First-principles data

| Compound | Symmetry | System | Method | Electronic DOS in a window of about ±0.2 eV centered on the Fermi energy [states/eV per atom] |
|---|---|---|---|---|
| Cu$_{3}$Ag | Pmm2 | - | DFT-LDA | 0.321 |
| TiPtGe | P4/nmm | +2.25% biaxial strain in the (001) plane, other dimensions held | LDA (VWN) | 0.370 |